crystal, system, method, remark, result
"CF₄/W(110), clean surface", "non-dissociative adsorption, θ = 0.88 nm⁻²", r2SCAN+rVV10, this method missed its lab check, adsorption energy (negative if bound) -0.22 eV
ReF6 adsorbed on α-cristobalite SiO2(101) with 4.9 single silanols per nm², "coverage 0.61 per nm², intact", RPBE-D3//r2SCAN+rVV10, the same calculation in r2SCAN+rVV10 missed its lab check, adsorption energy (negative if bound) -0.27 eV
"Mo(CO)₆ adsorption complex on fully NH-terminated TiN(111), the NH sitting in the following N layer positions", "non-dissociative adsorption, θ = 1.08 nm⁻²", RPA@PBEsol//r2SCAN+rVV10, not checked against measurements; an idealized termination, adsorption energy (negative if bound) -0.26 eV
"amorphous HfO₂ bearing 6.7 OH per nm², with adsorbed SiBr₄", "non-dissociative adsorption, θ = 0.84 nm⁻²", rev-vdW-DF2//r2SCAN+rVV10, "not checked against measurements; one small patch, and a learned potential made the glass; at best metastable, as a reacted form is lower in r2SCAN+rVV10", adsorption energy (negative if bound) -1.23 eV
SbEt3 adsorbed on bare Cu(111), "non-dissociative adsorption, θ = 0.67 nm⁻²", rev-vdW-DF2, the same calculation in r2SCAN+rVV10 missed its lab check, adsorption energy (negative if bound) -1.56 eV
MoCp(CO)2(NO) adsorbed on Mo(110) precovered with 11.4 H per nm², slab cell with a surface area of 1.75 nm², rev-vdW-DF2, this method missed its lab check on clean surfaces; an adsorbed state may be short-lived, adsorption energy (negative if bound) -5.33 eV
"HCOOH/OH:4H-SiC(0001), with each top-layer Si bonded to a single OH", "non-dissociative adsorption, θ = 1.02 nm⁻²", r2SCAN+rVV10, not checked against measurements; an idealized termination, adsorption energy (negative if bound) -0.63 eV
clean AlN(101̄0) with adsorbed SiF₄, "non-dissociative adsorption, θ = 1.08 nm⁻²", HSE06-D3//r2SCAN+rVV10, "not checked against measurements; at best metastable, as a reacted form is lower in r2SCAN+rVV10", adsorption energy (negative if bound) -0.74 eV
"AsH₃ bound to hydroxylated α-Al₂O₃(0001), areal density of bridging OH 15.3/nm²", "non-dissociative adsorption, θ = 0.73 nm⁻²", rev-vdW-DF2//r2SCAN+rVV10, not checked against measurements, adsorption energy (negative if bound) -0.28 eV
GaEt3 adsorbed on a free sheet of graphene, "non-dissociative adsorption, θ = 0.77 nm⁻²", rev-vdW-DF2//r2SCAN+rVV10, not checked against measurements, adsorption energy (negative if bound) -0.67 eV
"WCl₆/Ru(0001), clean surface", "non-dissociative adsorption, θ = 0.99 nm⁻²", vdW-DF2, "the same calculation in r2SCAN+rVV10 missed its lab check; at best metastable, as a reacted form is lower in r2SCAN+rVV10", adsorption energy (negative if bound) -2.07 eV
"CF₂ on the rutile SnO₂(110) facet, hydroxylated with 4.7 terminal and 4.7 bridging OH per nm²", "non-dissociative adsorption, θ = 0.78 nm⁻²", HSE06-D3//r2SCAN+rVV10, "not checked against measurements; depends on the slab's thickness; at best metastable, as a reacted form is lower in r2SCAN+rVV10; a bond of the surface opens", adsorption energy (negative if bound) -1.64 eV
InMe3 adsorbed on bare α-MoO3(010), "coverage 0.77 per nm², intact", HSE06-D3//r2SCAN+rVV10, "not checked against measurements; the gap nearly closes, so it's sensitive to the cell and method; at best metastable, as a reacted form is lower in r2SCAN+rVV10", adsorption energy (negative if bound) -0.47 eV
PtF₄* on Si-terminated PtSi(011) (setting with b < a < c), -, RPBE//rev-vdW-DF2, the same calculation in rev-vdW-DF2 missed its lab check, "adsorption energy (negative if bound) -4.48 eV; formation energy (against Pt(s), HF(g) and H2(g)) 0.93 eV"
"Pt(MeCp)Me3 adsorbed on hydroxylated hexagonal La2O3(0001), with 10.0 OH per nm²", "non-dissociative adsorption, θ = 0.83 nm⁻²", r2SCAN+rVV10, "not checked against measurements; one of several forms of this termination; the surface is metastable, as it has a lower form", adsorption energy (negative if bound) -0.83 eV
Ni(iPr-amd)2 adsorbed on Al/Ni-terminated NiAl(110) precovered with 0.6 iPr-amd per nm², "1.64 nm² cell, iPr-amd: N,N'-diisopropylacetamidinate", RPBE//rev-vdW-DF2, the same calculation in rev-vdW-DF2 missed its lab check on clean surfaces, adsorption energy (negative if bound) 0.78 eV